DFT results

According to LAK on r2SCAN geometries, an O atom (bonded to 1 In and 2 Zn; 2.91 Å from the defect) at an O vacancy (charge 0; the missing O was bonded to 1 In, 1 Ga and 1 Zn; nearest metals In at 1.6 Å, Ga at 1.7 Å, Zn at 2.2 Å, Zn at 3.0 Å and Ga at 3.6 Å) in a-InGaZnO$_{4}$ (remark: such values missed their lab check; a learned potential made the glass) has a quadrupole coupling C_Q of ¹⁷O of 5.15 MHz.